compound  symmetry  system  method  remark  result
Ba1 P4 Te2  Pnma, no. 62  -  r2SCAN+rVV10  -  mean phonon frequency (Ba) 73 cm-1; mean phonon frequency (P) 301 cm-1; mean phonon frequency (Te) 87 cm-1
TlCu(CO$_3$)(OH)  P6$_3$/m, no. 176  -  r2SCAN+rVV10  -  mean on site force constant (Tl) 51 N/m; mean on site force constant (Cu) 238 N/m; mean on site force constant (H) 284 N/m; mean on site force constant (C) 838 N/m; mean on site force constant (O) 392 N/m
Ca4 N4 Ti1  P-1, no. 2  T = 300 K  r2SCAN  -  cubic forces at classical thermal displacements percent of harmonic 14; four phonon percent of heat carrying phonons scattering 8; tunnelling percent of conductivity 12
As1 Co1 S1  Pmn2$_1$, no. 31  T = 300 K  r2SCAN  -  lattice thermal conductivity within one 100 nm grain (a) 23 W/(m K); lattice thermal conductivity within one 100 nm grain (b) 16 W/(m K); lattice thermal conductivity within one 100 nm grain (c) 21 W/(m K)
WC-type NbN  -  holes  r2SCAN+SOC  The undoped crystal's own electrons and holes change the coefficient by 10 μV/K or more up to 10²⁰ per cm³ at 300 K, up to 10²¹ at 600 K and up to 10²¹ at 900 K, and the second set's often at heavier doping and lower temperature too. Those values hang on the overlap, and on giving electrons and holes the same relaxation time. r2SCAN can close a real gap. HSE06 gives these bands no gap  Seebeck coefficient at 600 K (doping 1e+18 per cm³) 49 μV/K; Seebeck coefficient at 600 K (doping 1e+19 per cm³) 50 μV/K; Seebeck coefficient at 600 K (doping 1e+20 per cm³) 54 μV/K; Seebeck coefficient at 600 K (doping 1e+21 per cm³) 72 μV/K
As6 Sn2 Sr5  Pbam, no. 55  T = 300 K  r2SCAN+rVV10  -  median free path (heat carriers) 23 nm; median speed (heat carriers) 2.1 km/s; median lifetime (heat carriers) 11 ps
Ba7Ta3O15  P1  -  HSE06  -  electronic permittivity 3.90; refractive index 1.97; birefringence 0.059; reflectance below the gap 0.107; electronic polarisability 48.7 Å³ per formula unit
Cs2Pt3US6  Fmmm  -  r2SCAN+rVV10 and PBEsol+U  -  strongest infrared line 261 cm-1; strongest infrared line's intensity 443 km/mol; total infrared intensity 1489 km/mol; highest polar longitudinal frequency 346 cm-1